DFT results

C7H5Br2NO2 (space group #2), +2% uniaxial deformation along [010] by HSE06+D3(BJ) (remark: doubtful) -> electron band mass 5.60 mₑ
C10H6Ga2F4N4 (space group #12) by HISS -> electron band mass 2.71 mₑ
C3H6S (space group #14), 3 GPa by LDA -> electron band mass 2.79 mₑ
Bi6O8Te (space group R-3) by HLE16 -> electron band mass 0.69 mₑ
ordered ZnS0.25Se0.75 (space group #38), -0.5% uniaxial deformation along [010] by AM05 -> electron band mass 0.12 mₑ
C6H6O7 (space group #19), 0.5 GPa by rVV10 (remark: doubtful) -> electron band mass 5.67 mₑ
Al2TeO6 (space group #162), (11-20) in-plane biaxial strain of +1.5% by r²SCAN -> electron band mass 0.33 mₑ
C16H12S2 (space group #4) by r2SCAN+D3(BJ)-ATM (remark: doubtful) -> electron band mass 5.69 mₑ
LiGeBiSe3 (space group #156) by LDA -> electron band mass 0.23 mₑ
SnMg7O8 (space group #166) by LMBJ (remark: doubtful: the gap is so narrow that the bands may be inverted) -> electron band mass 0.50 mₑ
FeLa2LiO6 (space group #148), biaxially strained by -3% in the (11-20) plane, cell otherwise fixed by HSEsol (remark: not the ground state; doubtful) -> electron band mass 1.36 mₑ
Zr3Pt2NiSi3 (space group Imm2), on the lattice of Ti3Pt2NiSi3 by r²SCAN -> electron band mass 0.95 mₑ